We ran PET-OMat-S+D3(BJ) (machine-learned potential) on Ag2CeAs2 in P-3m1 ((10-10)-plane biaxial strain: -1.5%) and found that its total energy per atom referenced to zero strain is 4.789 meV/atom and its average in-plane normal stress (+ tensile, − compressive) is -2.450 GPa.
We ran PBEsol on SnHfSiO6 in P2 (+2% uniaxial strain along [010], other dimensions held) and found that its total energy per atom referenced to zero strain is 2.532 meV/atom and its uniaxial stress (tension positive) is 2.036 GPa.
We ran PBEsol on an ultrathin sheet of ReNbS2Te2 (biaxial strain ε∥ = +1.2%) and found that its total energy per atom referenced to zero strain is 3.301 meV/atom and its average in-plane stress (tensile positive) is 1.519 N/m.
When Zr3TiN4 in P4/mmm ((001)-plane biaxial strain: -0.75%) is calculated with PET-MAD-S 1.6 (machine-learned potential), the total energy per atom referenced to zero strain is 2.316 meV/atom and the average in-plane normal stress (+ tensile, − compressive) is -4.340 GPa.